DFT results

Compound	Space group	System	Method	Lattice thermal conductivity along the a axis within a single 100 nm grain [W/mK]	Grain-interior phonon thermal conductivity parallel to b at 100 nm grain size [W/mK]	κ$_L$ ∥ c (within one 100 nm grain) [W/mK]
Mg2In2Se4S	P-3m1	at 300 K	r²SCAN+rVV10	2.8	2.8	0.56
Hg2Cd2ZnTe5	I-4m2	at 300 K	r²SCAN+rVV10	0.74	0.74	0.35
Gd$_4$Al$_4$O$_{11}$	Pm	T/K = 300	r²SCAN	4.6	4.2	4.2
La$_3$FeAlS$_7$	P6$_3$	T/K = 300	r²SCAN	0.66	0.66	0.97
Mg$_2$ZnRuO$_6$	R3	T/K = 600	r²SCAN	1.6	1.6	1.4
NiPt2Se6	C2/m	at 600 K	r²SCAN+rVV10	0.65	12	6.0
Sr$_2$SiTe$_2$S$_2$	P2$_1$/m	T/K = 300	r²SCAN+rVV10	0.77	0.97	0.80
Ag$_2$AlBO$_4$	I$\bar{4}$	T/K = 300	r²SCAN	2.5	2.5	2.1